First-principles data

orthorhombic ErCmS3 (Cmcm) by r2SCAN → nearest-neighbour Er–S distance 2.64 Å, minimum Cm–S interatomic distance 2.75 Å